Simulation summary

Within PW91, trigonal cadmium zinc selenide Cd3ZnSe4 [P3m1] (+3% uniaxial strain along [11-20]) is found to have a m_e* of 0.07 m_e.